Calculated properties

Formula & Space group & Case & Method & Result \\
\hline
rhombohedral Ga2CaAsPO7 & R3 & - & r2SCAN meta-GGA & mixing enthalpy with respect to R32 CaGa2As2O7 and R32 CaGa2P2O7 0.386 meV per atom \\
tetragonal SnRhIrLaP & P4/nmm & - & PET-OMat-S (machine-learned potential) & heat of formation -0.89 eV/atom \\
Sc4C2SSe & Amm2 & - & r2SCAN meta-GGA & unit-cell edge length a 12.11 angstrom; lattice parameter b 3.477 angstrom; c lattice constant 6.023 angstrom; theoretical density 4.123 g cm⁻³; mean distance to the closest neighbouring atom 2.435 angstrom; mean interatomic distance between selenium and its 6 nearest neighbouring atoms 2.747 angstrom \\
AlTi2 & - & (010) film, about 9 Å thick & DFT-LDA & electron work function 4.47 eV \\
rhombohedral ZrHfGe2 & R-3m & neutral Zr-on-Hf antisite defect (Zr_Hf), 28-atom cell & HSE06 hybrid DFT & DOS within ~0.4 eV of E_F 0.188 states/eV per atom \\
orthorhombic HgCs2ClBr3 & Immm & - & BEEF-vdW & m_h* (harmonic average over directions) 0.864 m0 \\
orthorhombic CrSnAgSe3 (010) & Cmcm & 7.2 Å film & GGA-PBEsol & net magnetization 0.50 μB per atom \\
hexagonal Sn2Pt4LaCa & P-6m2 & substitutional Cd on the Sn site (Cd_Sn), 1 in 8 & GGA-PBEsol & DOS within ~0.4 eV of E_F 0.487 states/eV per atom \\